DFT results

## wurtzite BN, (10-10) surface plane, 6.6 Å slab
PBE results
calculated band gap E_g: 4.54 eV
expt.: bulk BN (phase not stated): band gap 6.4 eV (300 K, indirect)

## PtHfSi [Pnma, #62]
PBEsol results
enthalpy of formation: -1.18 eV per atom

## NbTaLu2O8 [P2, #3], P_O (site 2 of 4), 1-in-16 replacement
PBEsol results
calculated maximum gap around the Fermi energy: 1.450 eV
calculated E_LUMO − E_HOMO: 0.446 eV

## LaPd2Ge2 [I4/mmm], (100) surface, 6.6 Å film
r2SCAN results
remark: doubtful: it includes the strain energy of another functional's geometry
surface energy σ: 1.32 J/m²

## Al2Zn [Immm, #71], (001) surface plane, 16.9 Å slab
LDA results
remark: doubtful: it includes the strain energy of another functional's geometry
surface energy σ: 1.07 J/m²

## GaAlPSb [Cm], neutral P-on-Sb antisite, under -1.5% of biaxial strain in the (10-10) plane (on the ordered crystal's own axes), 36-atom cell, from the pure elements
PBEsol+D3 results
remark: doubtful: it includes the strain energy of another functional's geometry
E_form: -0.93 eV

## Cd3SSeTe [P3m1, #156], In_Cd (site 6 of 6), 1-in-18 replacement
LDA results
remark: doubtful: it includes the strain energy of another functional's geometry
substitution energy E_sub: 0.58 eV

## Mg2SeTe [Pmn21, #31], S_Te, 1-in-8 replacement
r2SCAN results
lattice parameter a: 4.350 Å
unit-cell parameter b: 7.564 Å
cell length c: 7.046 Å
mean dopant–neighbour distance over the 4 closest atoms: 2.485 Å
volumetric strain based on volume per atom: -2.466 %